Compound; System; Functional; Remark; Energy of the +1/0 transition level relative to the valence-band edge of Si0.75Ge0.25 [eV]; Energy of the 0/-1 transition level relative to the valence-band edge of Si0.75Ge0.25 [eV]
regular Si–Si bond with an extra H near the interface of SiO2 on Si0.75Ge0.25(001) strained to the silicon lattice; at a depth of 1.6 Å in the Si0.75Ge0.25 from interface 1; HISS; "one site in one model; a metastable level in HSE06; its depth differs with its charge; the same calculation in HSE06 missed its lab check"; 0.82; 0.83